Formula	Space group	Method	Result
B8P4Br6	P-1, No. 2	r2SCAN+rVV10	mean Bader basin volume (B) 8.1 Å³; mean Bader basin volume (P) 27.3 Å³; mean Bader basin volume (Br) 40.6 Å³
Ti(IO3)2F2	P2_1, No. 4	r2SCAN+rVV10	mean Bader basin volume (Ti) 6.7 Å³; mean Bader basin volume (I) 15.2 Å³; mean Bader basin volume (O) 14.8 Å³; mean Bader basin volume (F) 13.3 Å³
Ni2RhPt3	Cmmm, No. 65	r²SCAN	mean Bader basin volume (Ni) 9.9 Å³; mean Bader basin volume (Rh) 13.6 Å³; mean Bader basin volume (Pt) 16.2 Å³
NiRuZnGe	F-43m, No. 216	r²SCAN	mean Bader basin volume (Ni) 11.4 Å³; mean Bader basin volume (Ru) 15.9 Å³; mean Bader basin volume (Zn) 10.3 Å³; mean Bader basin volume (Ge) 13.0 Å³
KFeInH6	P312, No. 149	r²SCAN	mean Bader basin volume (K) 22.4 Å³; mean Bader basin volume (Fe) 11.1 Å³; mean Bader basin volume (In) 18.2 Å³; mean Bader basin volume (H) 8.7 Å³
Ca2CrO4(IO3)2·H2O	P2_1/c, No. 14	r²SCAN	mean Bader basin volume (Ca) 11.8 Å³; mean Bader basin volume (Cr) 7.2 Å³; mean Bader basin volume (H) 1.8 Å³; mean Bader basin volume (I) 17.5 Å³; mean Bader basin volume (O) 16.0 Å³
Ca2MgCu4	I4/mcm, No. 140	r²SCAN	mean Bader basin volume (Ca) 15.7 Å³; mean Bader basin volume (Mg) 10.4 Å³; mean Bader basin volume (Cu) 25.4 Å³
KLa(CO3)2	C2/c, No. 15	r²SCAN	mean Bader basin volume (K) 19.9 Å³; mean Bader basin volume (La) 18.4 Å³; mean Bader basin volume (C) 3.3 Å³; mean Bader basin volume (O) 16.5 Å³